Calculated properties

Crystal & Case & Theory & Remark & Result \\
\hline
a-InGaZnO4 (cooling rate 3 K/ps) & O atom (neighbours Zn at 2.03 Å (which has 5 O), In at 2.11 Å (5 O), In at 2.19 Å (6 O), Zn at 2.21 Å (5 O)), no defects, quench #5, broadening = 1 eV, energy calibrated to expt. ZnO peak & LAK with a full core hole on r²SCAN geometries & not checked against measurements; a learned potential made the glass & peak cross-section of the O K-edge absorption (1st of 3 peaks) 0.96 Mb; peak cross-section of the O K-edge absorption (2nd of 3 peaks) 0.57 Mb; peak cross-section of the O K-edge absorption (3rd of 3 peaks) 0.85 Mb \\
amorphous GaZnO_x (Ga/Zn = 1/5) & mean spectrum of 56 random O atoms, no defects present, broadening width 1 eV, energy scale anchored to the peak measured in ZnO & r²SCAN with a full core hole & not checked against measurements; a learned potential made the glass & peak cross-section of the O K-edge absorption (the only peak) 1.00 Mb \\
amorphous indium gallium zinc oxide with an atomic ratio of In:Ga:Zn = 3:1:1 & O atom (neighbours Ga at 1.82 Å (which has 4 O), In at 2.09 Å (6 O), In at 2.09 Å (5 O)), no defects, quench #7, broadening = 1 eV, energy calibrated to expt. ZnO peak & r²SCAN with half a core hole & not checked against measurements; a learned potential made the glass & peak cross-section of the O K-edge absorption (1st of 2 peaks) 0.96 Mb; peak cross-section of the O K-edge absorption (2nd of 2 peaks) 1.12 Mb \\
amorphous indium gallium zinc oxide with an atomic ratio of In:Ga:Zn = 2:1:3 & O atom (neighbours Ga at 1.88 Å (which has 4 O), Zn at 2.07 Å (4 O), Zn at 2.10 Å (4 O), In at 2.17 Å (6 O)), no defects, quench #2, broadening = 1 eV, energy calibrated to expt. ZnO peak & r²SCAN with half a core hole & not checked against measurements; a learned potential made the glass & peak cross-section of the O K-edge absorption (1st of 3 peaks) 1.30 Mb; peak cross-section of the O K-edge absorption (2nd of 3 peaks) 1.11 Mb; peak cross-section of the O K-edge absorption (3rd of 3 peaks) 0.43 Mb \\
amorphous InZnO_x (In/Zn = 5/1) & O atom (neighbours Zn at 2.02 Å (which has 4 O), In at 2.09 Å (6 O), In at 2.21 Å (6 O), In at 2.29 Å (6 O)), no defects, quench #6, broadening = 1 eV, energy calibrated to expt. ZnO peak & LAK with a full core hole on r²SCAN geometries & not checked against measurements; a learned potential made the glass & peak cross-section of the O K-edge absorption (1st of 2 peaks) 1.09 Mb; peak cross-section of the O K-edge absorption (2nd of 2 peaks) 0.93 Mb \\
amorphous Ga2O3 & O atom (neighbours Ga at 1.81 Å (which has 4 O), Ga at 1.82 Å (4 O), Ga at 1.92 Å (3 O); 3.01 Å from the defect) at an O vacancy (charge 0; the missing O was bonded to 3 Ga; nearest metals Ga at 1.6 Å, Ga at 1.6 Å, Ga at 2.7 Å, Ga at 3.1 Å and Ga at 3.6 Å), 1 eV broadening, energy scale calibrated to ZnO's measured peak & r²SCAN with half a core hole & not checked against measurements; a learned potential made the glass & peak cross-section of the O K-edge absorption (1st of 2 peaks) 1.39 Mb; peak cross-section of the O K-edge absorption (2nd of 2 peaks) 0.46 Mb \\
amorphous In-Ga-Zn oxide (In:Ga:Zn = 5:1:3) & O atom (neighbours Ga at 1.82 Å (which has 4 O), Zn at 1.94 Å (4 O), Zn at 2.10 Å (5 O)), defect-free, quenched sample 5, 1 eV broadening, energy scale calibrated to ZnO's measured peak & r²SCAN with a full core hole & not checked against measurements; a learned potential made the glass & peak cross-section of the O K-edge absorption (1st of 2 peaks) 1.03 Mb; peak cross-section of the O K-edge absorption (2nd of 2 peaks) 0.85 Mb \\
amorphous In-Zn oxide (In:Zn = 1:5) & O atom (neighbours Zn at 1.88 Å (which has 3 O), Zn at 2.03 Å (4 O), Zn at 2.03 Å (5 O), In at 2.15 Å (6 O)), defect-free, quenched sample 6, 1 eV broadening, energy scale calibrated to ZnO's measured peak & LAK with a full core hole on r²SCAN geometries & not checked against measurements; a learned potential made the glass & peak cross-section of the O K-edge absorption (1st of 3 peaks) 0.80 Mb; peak cross-section of the O K-edge absorption (2nd of 3 peaks) 0.78 Mb; peak cross-section of the O K-edge absorption (3rd of 3 peaks) 0.53 Mb \\